- ZnCl2 on Ru(0001): rev-vdW-DF2 (remark: some starts fell apart, so it may be short-lived) zero-point energy change on adsorption 0 eV, net Bader charge on the adsorbate -0.33 e, work function change on adsorption (one adsorbate per 1.02 nm²) -0.02 eV, highest harmonic wavenumber of the adsorbate 254 cm-1
- HN(CH3)2 adsorbed on Hf/N-terminated HfN(100): rev-vdW-DF2 (remark: the program warned about an electronic state) zero-point energy change on adsorption 0.06 eV, net Bader charge on the adsorbate -0.08 e, work function change on adsorption (one adsorbate per 1.03 nm²) -0.43 eV, highest harmonic wavenumber of the adsorbate 3240 cm-1
- adsorbed Si3H8 on silicon-terminated MoSi2(10-11) (hexagonal polymorph): rev-vdW-DF2 zero-point energy change on adsorption 0.01 eV, net Bader charge on the adsorbate -0.03 e, work function change on adsorption (one adsorbate per 1.07 nm²) -0.16 eV, highest harmonic wavenumber of the adsorbate 2160 cm-1
- Al(N(CH3)2)I2 adsorbed at the Al/Sc-terminated (111) face of Al3Sc: rev-vdW-DF2 zero-point energy change on adsorption 0 eV, net Bader charge on the adsorbate -0.84 e, work function change on adsorption (one adsorbate per 1.16 nm²) -0.18 eV, highest harmonic wavenumber of the adsorbate 2990 cm-1